Calculated properties

## K2NiF4-type Rb2ZnF4
G0W0+BSE results
binding energy of the lowest direct exciton: 2.262 eV
energy of the lowest bright exciton: 8.393 eV
refractive index at 589 nm with excitons: 1.453

## BaMgCu2 in No. 166, fixed BaMgAu2 cell
r²SCAN+rVV10+SOC results
density of states within about 0.2 eV of the Fermi level: 0.543 states/eV per atom
mean Fermi velocity: 5.599 10⁵ m/s

## SrZn2F6 in No. 12, under biaxial strain of -2.4% in the (001) plane
HSE results
computed band gap: 7.00 eV

## K3HCl2 in No. 164
PET-MAD-S 1.6+D3(BJ) (machine-learned potential) results
bulk modulus: 17 GPa

## BaCaMo2O8 in No. 82
PET-OMat-S (machine-learned potential) results
volume: 15.5 Å³ per atom

## TaMo4 in R-3m
WC results
remark: doubtful: it includes the strain energy of another functional's geometry
formation energy: -0.09 eV per atom

## La2HfZrO7 in Cm
HSE06+BSE results
refractive index at 589 nm with excitons: 1.971

## BiAlS3 in P21/m
r²SCAN results
remark: doubtful
electron effective mass: 0.36 electron masses

## TiNb5 in No. 65
HSE results
remark: without LO-TO splitting
highest zone-center phonon: 225 cm⁻¹

## BaZnO2 in No. 166, under 2 GPa
PET-OMAD-S (machine-learned potential) results
mean lattice thermal conductivity at 300 K: 7.077 W/(m K)
lattice thermal conductivity across the c axis at 300 K: 6.555 W/(m K)
lattice thermal conductivity along the c axis at 300 K: 8.122 W/(m K)
mean lattice thermal conductivity at 300 K with a single isotope of each element: 7.127 W/(m K)

## Rb4BeAs2 in R-3m
r²SCAN results
volume: 38.6 Å³ per atom

## AgCu2PTe4 in No. 121
GGA-PBEsol results
elastic constant C44: 28.15 GPa
Poisson's ratio (Hill average): 0.344
longitudinal speed of sound in a polycrystal: 3.744 km/s
transverse speed of sound in a polycrystal: 1.827 km/s
elastic Debye temperature: 205.6 K

## HfNi4 in No. 87
GGA-PBEsol results
bulk modulus: 200 GPa

## Sn2Si3C3 in No. 6, under biaxial strain of -0.5% in the (100) plane
r²SCAN results
lowest optical phonon at the zone centre (negative if imaginary): 85.10 cm⁻¹

## RbZnInBr6 in No. 149
HSE results
elastic constant C13: 8.89 GPa
elastic constant C33: 14.51 GPa
elastic constant C44: 5.00 GPa
Poisson's ratio (Hill average): 0.320
longitudinal speed of sound in a polycrystal: 2.424 km/s
transverse speed of sound in a polycrystal: 1.246 km/s

## MgHf2C in No. 194
HSE results
density of states within about 0.2 eV of the Fermi level: 0.426 states/eV per atom

## BeHgMnTe3 in No. 44
PBEsol+SOC results
remark: not the ground state; doubtful: the gap is so narrow that the bands may be crossed or inverted
computed band gap: 0.02 eV

## BaAu2Ga2 in No. 139, uniaxial strain ∥ [001]: +1.5%
PET-OMat-S (machine-learned potential) results
volume: 24.2 Å³ per atom

## beta1-Cu3Al
HSE results
density of states within about 0.2 eV of the Fermi level: 0.221 states/eV per atom
mean Fermi velocity: 14.40 10⁵ m/s

## Hf2NbN2 in No. 160
PET-MAD-S 1.6 (machine-learned potential) results
formation energy: -1.31 eV per atom

## MgCN2 in No. 166, uniaxial strain ∥ [11-20]: -3%
r²SCAN results
volume: 10.6 Å³ per atom

## Sr2Li2CoO2S2 in No. 139
r²SCAN+SOC results
magnetic moment: 0.25 μB per atom

## Mg3HgS2Se2 in No. 25
HSEsol+SOC results
highest zone-centre vibration of the computed cell: 347.8 cm⁻¹

## GeSc2Te4 in R-3m
rVV10 results
lowest optical phonon at the zone centre (negative if imaginary): 41.30 cm⁻¹